Calculated properties

We ran HSE06 on a slab model of the (110) surface of TaNbCrRu (roughly 11 angstroms thick) and found that its electronic density of states near the Fermi level (within about 0.2 eV) is 0.532 states/eV per atom.

We ran r2SCAN on NiCuAl₂ in No. 160 and found that its electronic density of states near the Fermi level (within about 0.2 eV) is 0.421 states/eV per atom and its ⟨v_F⟩ is 5.458 10⁵ m/s.

When the (010) surface of YNiGa in Pnma (8.5 Å film) is calculated with r2SCAN, the electronic density of states near the Fermi level (within about 0.2 eV) is 0.645 states/eV per atom.

We ran r²SCAN+SOC on the TiIrAl₂ (100) surface in No. 119 (film 5.8 angstroms in thickness) and found that its electronic density of states near the Fermi level (within about 0.2 eV) is 0.645 states/eV per atom.

When the (100) surface of PtAgCu2 in I4/mmm (6.0 Å film) is calculated with r2SCAN (remark: doubtful), the electronic density of states near the Fermi level (within about 0.2 eV) is 0.283 states/eV per atom.

We ran HSE06 on LaRhAsO in No. 129 and found that its electronic density of states near the Fermi level (within about 0.2 eV) is 0.409 states/eV per atom.

We ran HSE06 on the (001) surface of CV2 in Pbcn (10.0 Å film) and found that its electronic density of states near the Fermi level (within about 0.2 eV) is 0.264 states/eV per atom.

When the Mg₃PdAu (001) surface in No. 63 (film 9.4 angstroms in thickness) is calculated with LDA, the electronic density of states near the Fermi level (within about 0.2 eV) is 0.409 states/eV per atom.

When a slab model of the (001) surface of Co₂PtNi₂ (~8 Å thick ({110} of the parent tetragonal lattice)) is calculated with LDA, the electronic density of states near the Fermi level (within about 0.2 eV) is 1.609 states/eV per atom, the spin polarization ratio near the Fermi energy is -66.36 % and the maximum local spin moment is 1.925 μ_B.

When the ZrIrCoZn (110) surface in No. 216 (film 4.3 angstroms in thickness) is calculated with MS-PBEl, the electronic density of states near the Fermi level (within about 0.2 eV) is 0.772 states/eV per atom.

We ran AM05 on Ti₂NbIn in No. 63 and found that its electronic density of states near the Fermi level (within about 0.2 eV) is 1.012 states/eV per atom.

When the Co₂AgSn₄ (10-11) surface in No. 166 (film 7.1 angstroms in thickness) is calculated with LDA, the electronic density of states near the Fermi level (within about 0.2 eV) is 0.713 states/eV per atom.